First-principles data

We ran DFT (r2SCAN) on tetragonal LiTlSe (No. 129) (remark: without LO-TO splitting) and found that its highest phonon wavenumber at q = 0 (without LO–TO splitting) is 374 cm-1.
We ran DFT (r2SCAN) on Rb3Nb3O6(BO3)2 (P31m) (remark: without LO-TO splitting) and found that its highest phonon wavenumber at q = 0 (without LO–TO splitting) is 1292 cm-1.
We ran hybrid DFT (HSE06) on hexagonal NaBeAs (No. 194) (remark: without LO-TO splitting) and found that its highest phonon wavenumber at q = 0 (without LO–TO splitting) is 593 cm-1.
When rhombohedral sodium bismuth tetrafluoride (No. 166) is calculated with DFT (r2SCAN) (remark: without LO-TO splitting), the highest phonon wavenumber at q = 0 (without LO–TO splitting) is 435 cm-1.